{"compound": "Pt₂CoNb", "space_group": "P4/mmm, tetragonal", "method": "r2SCAN", "total magnetic moment per atom [Bohr magnetons per atom]": 0.0}
{"compound": "Al₅GaSr₃Ba₂", "space_group": "P6̄m2, hexagonal", "method": "r2SCAN", "ρλ along the worst axis [×10⁻¹⁶ Ω m²]": 33.0, "transport spin polarization P_t [%]": 3}